Computed values

Q: What does r2SCAN meta-GGA give for the indium hafnium sulfide InHf4S8 (R-3m)?
A: The mass per unit volume is 5.22 g/cc, the E_compound − E_competing phases is 23 meV/atom, the cohesive energy is 5.60 eV per atom and the density of states at the Fermi level is 0.32 per eV per atom.

Q: What does HSE06 hybrid DFT give for RbLiBa2Hg2Se2S2F2 (C2/m)?
A: The calculated minimum vertical gap between the valence and conduction bands is 2.07 eV.

Task: estimate the r2SCAN meta-GGA result for the potassium tantalum fluoride K3TaF8 (P63mc).
Answer: ΔHf -3.40 eV per atom

Task: estimate the r2SCAN meta-GGA result for the scandium hafnium zirconium germanide Sc2Hf2ZrGe3 (Cmcm).
Answer: mean E_vac for a set of vacancies 2.30 eV

Task: estimate the r2SCAN meta-GGA result for NaSr2Co8Al6Ge2 (P4/mmm).
Answer: mass per unit volume 5.16 g/cc, cohesive energy 4.20 eV per atom and density of states at the Fermi level 0.329 per eV per atom

Q: What does r2SCAN meta-GGA give for the Gd-Cu-In compound GdCu5In (R-3m) (remark: the magnetic order is undecided)?
A: The largest local moment is 7.08 Bohr magnetons, the saturation magnetic polarisation Js is 0.79 T, the absolute spin polarisation at the Fermi level is 4 % and the min(E_non-FM) − EFM is -2 meV per magnetic atom.

Q: What does r2SCAN meta-GGA give for the Ca-Ir compound CaIr2 (P63/mmc)?
A: The mass per unit volume is 13.28 g/cc, the cohesive energy is 5.99 eV per atom and the density of states at the Fermi level is 0.696 per eV per atom.

Q: What does r2SCAN meta-GGA give for SrCa2O2(O2) (P4/nmm)?
A: The mean atomic volume is 14.0 Å³ per atom.

Task: estimate the r2SCAN meta-GGA result for NaSr4SnSe4 (I-4).
Answer: mass per unit volume 4.34 g/cc, E_compound − E_competing phases 48 meV/atom and cohesive energy 4.07 eV per atom

Q: What does r2SCAN, against HSE06's band edges give for Si-site B (B_Si) in RaGeSi5N8 (Pmn21)?
A: The donor level below the CBM is 3.47 eV, the depth ΔE of the deepest defect level from the closer of Ec and Ev is 1.71 eV and the acceptor CTL w.r.t. VBM is 1.71 eV.

Task: estimate the r2SCAN meta-GGA result for the calcium bismuth iodide Ca3BiI3 (Pm-3m).
Answer: electronic contribution to the dielectric constant from r2SCAN 5.59

Task: estimate the r2SCAN meta-GGA result for Hf4Mo4C7N (P63mc).
Answer: mass per unit volume 11.14 g/cc, E_compound − E_competing phases 71 meV/atom, cohesive energy 7.31 eV per atom and density of states at the Fermi level 0.23 per eV per atom

Q: What does r2SCAN meta-GGA give for Zn2AlAsSe2 (Imm2)?
A: The B0 is 67 GPa.

Task: estimate the r2SCAN meta-GGA result for the yttrium scandium silicide YScSi (I4/mmm).
Answer: magnetic moment per atom 0.28 Bohr magnetons per atom

Task: estimate the r2SCAN meta-GGA result for PbScIn5Hf(BO3)8 (R3).
Answer: calculated minimum vertical gap between the valence and conduction bands 3.23 eV

Q: What does r2SCAN meta-GGA give for the Ti-Tc-Al compound Ti2TcAl (Cmcm)?
A: The mean atomic volume is 15.4 Å³ per atom.

Task: estimate the the study of a defect (r2SCAN+rVV10, against HSE06's band edges) result for a H interstitial (H_i) in ordered Ga0.5Al0.5Te (R3m).
Answer: ΔHf of the defect at EF = E_VBM + Eg/2 in its most favorable growth limit 0.87 eV

Task: estimate the r2SCAN meta-GGA result for the (130) surface of Zr4N5H (I4).
Answer: workfunction 2.38 eV

Task: estimate the r2SCAN meta-GGA result for the yttrium scandium oxide Y3ScO6 (Ibca).
Answer: G 70 GPa and Young's modulus 182 GPa

Q: What does r2SCAN meta-GGA give for the vanadium telluride V3Te (Pm-3n)?
A: The mean atomic volume is 14.6 Å³ per atom.

Q: What does a fit to the RPA's screening (on r2SCAN's bands) give for LaSi2N3Cl2 (R32)?
A: The inverse screening length is 1.29 Å⁻¹.

Task: estimate the r2SCAN meta-GGA result for the tantalum vanadium carbide Ta3V3C (Fd-3m).
Answer: B0 230 GPa

Task: estimate the HSE06 hybrid DFT result for YIn2(BO3)3 (C2/c).
Answer: ΔHf -2.50 eV per atom

Q: What does r2SCAN+rVV10 give for ordered Rb0.5K0.5F (P63/mmc)?
A: The magnetic moment per atom is 0.00 Bohr magnetons per atom.

Q: What does r2SCAN meta-GGA give for Co15Ni2Pb (P4/nmm)?
A: The largest local moment is 2.01 Bohr magnetons, the saturation magnetic polarisation Js is 1.55 T, the absolute spin polarisation at the Fermi level is 56 % and the min(E_non-FM) − EFM is 25 meV per magnetic atom.

Q: What does r2SCAN meta-GGA give for the (100) face of hafnium zirconium nitride Hf2ZrN4 (I-42d) (remark: may be polar)?
A: The surface energy is 2.04 J m⁻².

Task: estimate the r2SCAN meta-GGA result for the (101) face of Cs2CuSbSe4 (I-4).
Answer: surface energy 0.20 J m⁻²

Q: What does r2SCAN meta-GGA give for the nickel palladium platinum boride Ni3PdPt6B (Cmcm)?
A: The mass per unit volume is 16.26 g/cc, the E_compound − E_competing phases is 61 meV/atom, the cohesive energy is 5.42 eV per atom and the density of states at the Fermi level is 0.70 per eV per atom.

Q: What does r2SCAN meta-GGA give for the (310) face of Ti-Pd compound TiPd12 (Im-3)?
A: The surface energy is 1.61 J m⁻².

Task: estimate the r2SCAN meta-GGA result for the (0001) face of lithium indium oxide LiInO2 (R-3m).
Answer: surface energy 0.78 J m⁻²

Task: estimate the r2SCAN+rVV10 result for the Ba-Ir-Al compound BaIr5Al5 (P4/nmm).
Answer: mean atomic volume 16.5 Å³ per atom

Q: What does HSE06 hybrid DFT give for anatase TiO2 (I41/amd)?
A: The calculated minimum vertical gap between the valence and conduction bands is 3.98 eV.
In experiments on it, the smallest direct gap is 3.5 eV (anatase).